Calculated properties

## Al(C2H5)Cl2(ads) → AlCl2(ads) + C2H5(ads) on NiAl(100) with Al termination
optB88-vdW//rev-vdW-DF2 results
remark: this method puts whole depositions too far uphill
reaction energy relative to isolated adsorbed species, without coadsorbate interactions: 0.09 eV